First-principles data

Task: estimate the r2SCAN+D4 result for the (40-3) Th₂CI₃ surface (space group #12).
Answer: electron work function 3.59 eV

Q: What does r2SCAN meta-GGA give for the (310) Hf₄NbN₄ surface (space group #87)?
A: The electron work function is 2.72 eV.

Q: What does r2SCAN+rVV10 give for the (013) ZrCoP surface (space group #62) (NSP calculation)?
A: The electron work function is 3.86 eV.

Task: estimate the r2SCAN+rVV10 result for the (110) Co₈Pt surface (space group #63).
Answer: electron work function 4.98 eV